Computed values

Y3Sc2SiTe5 [No. 12] by DFT (PBEsol) => formation energy from the elements -1.3 eV/atom
FeNi4Zn3 intermetallic [No. 123] by r2SCAN+rVV10 => formation energy from the elements -0.2 eV/atom
barium scandium arsenide BaScAs [No. 129] by BEEF-vdW (remark: doubtful: it includes the strain energy of another functional's geometry) => formation energy from the elements -0.9 eV/atom
Y3ScBiTe3 [Amm2] by PET-MAD-S 1.6 (machine-learned potential) => formation energy from the elements -1.4 eV/atom